C6H12PN3 (R3m); r2SCAN+rVV10; electrons per atom (filled shells, C 2p) 2.9; band centre from the valence band top (filled shells, C 2p) -6.04 eV; electrons per atom (filled shells, H 1s) 0.7; band centre from the valence band top (filled shells, H 1s) -6.08 eV; electrons per atom (filled shells, P 3p) 2.9; band centre from the valence band top (filled shells, P 3p) -2.68 eV